Calculated properties

GGA-PBE run on delta′-NbN in P63/mmc, (10-10) surface, 7.8 Å film finished: work function = 3.62 eV [observed: NbN (phase not stated): work function 3.92 eV]
DFT-LDA run on CoCuGa3 in P3m1, Zn substituting for Co, 1 in 6 (remark: doubtful: it includes the strain energy of another functional's geometry) finished: substitution energy = 1.39 eV